Simulation summary

crystal	space group	theory	remark	CBM effective mass [m_e]
ordered GaP$_{0.8}$As$_{0.2}$	No. 82	r²SCAN	doubtful	0.31